{"compound": "tetragonal PbTiO₃", "space_group": "P4mm, #99", "system": "(100) in-plane biaxial strain of +2.4%", "method": "MS2", "remark": "doubtful: it includes the strain energy of another functional's geometry", "energy relative to the unstrained structure [meV per atom]": 5.016}
{"compound": "monoclinic Sc₂GaIn₃N₆", "space_group": "Cm, #8", "system": "-3% (100) biaxial strain, out-of-plane dimension fixed", "method": "PET-OMat-S+D3(BJ) (machine-learned potential)", "energy relative to the unstrained structure [meV per atom]": 30.96, "average in-plane stress (tensile positive) [GPa]": -15.68}
{"compound": "orthorhombic TiSi", "space_group": "Cmmm, #65", "system": "[100] axis strained uniaxially by +2%", "method": "LDA", "remark": "doubtful", "energy relative to the unstrained structure [meV per atom]": 1.854}
{"compound": "NaCl-type LaSb", "system": "(001) in-plane biaxial strain of +1%", "method": "PET-OMat-S (machine-learned potential)", "energy relative to the unstrained structure [meV per atom]": 2.732, "average in-plane stress (tensile positive) [GPa]": 1.207}
{"compound": "orthorhombic Fe₅Co₂", "space_group": "Fmmm, #69", "system": "(001) in-plane biaxial strain of +2.4%", "method": "PET-OMat-S (machine-learned potential)", "energy relative to the unstrained structure [meV per atom]": 11.87, "average in-plane stress (tensile positive) [GPa]": 6.668}
{"compound": "rhombohedral ordered AlP₀.₅As₀.₅", "space_group": "R3m, #160", "system": "+1% (0001) biaxial strain, out-of-plane dimension fixed", "method": "GFN1-xTB (tight binding)", "energy relative to the unstrained structure [meV per atom]": 2.186, "average in-plane stress (tensile positive) [GPa]": 1.586}
{"compound": "orthorhombic ZrGeO₄", "space_group": "Cmmm, #65", "system": "[100] axis strained by +3%, remaining dimensions unchanged", "method": "GGA-PBEsol", "energy relative to the unstrained structure [meV per atom]": 12.05, "axial stress under uniaxial loading (tensile positive) [GPa]": 11.61}
{"compound": "trigonal Al₂InGaO₆", "space_group": "P3̄m1, #164", "system": "[0001] axis strained uniaxially by +1.5%", "method": "LDA", "energy relative to the unstrained structure [meV per atom]": 1.947, "axial stress under uniaxial loading (tensile positive) [GPa]": 4.452}